Computed values

CoPdGeSi(0 0 1) (P21, #4), 4.7 Å film by PBE (remark: doubtful: it includes the strain energy of another functional's geometry) => surface energy σ 0.94 J/m2
Zn3GeO4 (R3m), (11-20) surface, 8.5 Å film by r2SCAN => electron affinity χ 4.47 eV
Sc2BiAlO6 (R3, #146), neutral scandium vacancy (site 1 of 2), 40-atom cell by PBE => net magnetic moment of the simulation cell (spin only) 0.999 μ_B, maximum spin magnetic moment on a single atom 0.061 μ_B
NaPd3(1 0 0) (I4/mmm, #139), 7.9 Å film by PBEsol (remark: doubtful) => DOS near E_F (about ±0.2 eV) 0.893 states/eV per atom
B2 NiMn(1 1 0) (Pm-3m, #221), 12.2 Å film by WC (remark: doubtful: it includes the strain energy of another functional's geometry) => surface energy σ 2.24 J/m2
GeC3Si6 (Cm, #8) by PBEsol => unit-cell edge length a 11.39 angstrom, b-axis lattice constant 3.335 angstrom, cell length c 8.450 angstrom
Zr2CS MAX phase (P63/mmc), P substituting for S, 1 in 8 by r2SCAN => unit-cell edge length a 3.432 angstrom, cell length c 12.19 angstrom, average nearest-neighbor distance at the 6-coordinate dopant site 2.672 angstrom, atomic volume change ΔΩ/Ω_0 0.200 %
CsTlClI(1 1 0) (P4mm, #99), 13.7 Å film by r2SCAN => ionization potential 5.05 eV
Al2PAs(11-20) (R3m, #160), 6.0 Å film by r2SCAN (remark: doubtful: it includes the strain energy of another functional's geometry) => surface energy σ 0.99 J/m2
MgIn5(10-10) (P-62m, #189), 20.2 Å film by PBE => nearest-neighbor distance averaged over all atoms 3.233 angstrom, film thickness measured between the outermost atomic centers 18.33 angstrom, shortest nearest-neighbor distance 3.182 angstrom
Y2ScGaN4 (R-3m, #166), aluminum substituting for yttrium, 1 in 8 by r2SCAN => unit-cell edge length a 3.327 angstrom, cell length c 31.76 angstrom, average nearest-neighbor distance at the 6-coordinate dopant site 2.206 angstrom, atomic volume change ΔΩ/Ω_0 0.257 %
wurtzite SiGe (P63mc), (11-20) surface, 7.9 Å film, hydrogen-capped by HSE06@PBE => ionization potential 5.16 eV